With PBEsol, we obtain for tetragonal AlBN₂ (P4̄m2) (+1.5% biaxial strain in the (110) plane) (remark: without LO-TO splitting) a top zone-centre optical mode of 927 1/cm.

With MACE-MPA-0+D3(BJ) (machine-learned potential), we obtain for Sr6Pb2SO (Fm-3m) an arithmetic mean of the Voigt and Reuss shear moduli of 23.48 GPa, an aggregate Young's modulus Y (VRH) of 57.36 GPa, a highest zone-center phonon frequency of the computed cell of 266.2 1/cm, a Poisson's ratio (Hill) of 0.221, a longitudinal sound speed in the polycrystalline material of 3.484 km/s and a shear sound speed (polycrystalline) of 2.084 km/s.

Calculations on orthorhombic Ba₃SiO (Imma) with r2SCAN yield a Debye temperature Θ_D from the average sound velocity of 193.7 K.

Calculations on orthorhombic In₂Ga₂AsSb₃ (Pmm2) with PBEsol yield a formation enthalpy of -0.11 eV/atom.